Simulation summary

DFT (r2SCAN) gives Si substituting for Cu at the coincidence interface of Al-terminated θ-CuAl2(001) with O-terminated α-quartz SiO2(0001) (site of lowest segregation energy, one solute atom per 1.08 nm², near-coincidence match of 3:5 surface cells, in-plane rotation 15°, misfit accommodated by straining SiO2 3.5% and -0.4%) (remark: an idealized interface, with no sites tried inside the SiO2; the partner has distorted) a shortest Si-Cu distance from the solute of 2.32 Å, a shortest Si-Al distance from the solute of 2.48 Å, a shortest Si-O distance from the solute of 3.16 Å and a Voronoi volume of the Si solute of 15.2 Å3. DFT (r2SCAN) gives Si solute atom at the [001] symmetric tilt Σ5 (210) grain boundary in face-centred cubic Cu (most favorable segregation site, 1 solute per 0.86 nm²) a shortest Si-Cu distance from the solute of 2.24 Å, an atoms-in-molecules (AIM) charge of the Si solute atom of 0.18 e and a Voronoi volume of the Si solute of 11.4 Å3.